Computed values

## Ga2SnSe4 in No. 66, (011) surface plane, outermost layer 2 Se, subsurface Ga, from the bulk band edges
HSE06 results
valence band maximum below the vacuum level: 6.13 eV

## CuAgGa4 in P4/mmm, (001) surface, ending in half a plane of Ag over 2 Ga
r2SCAN results
surface formation energy: 0.85 J m⁻²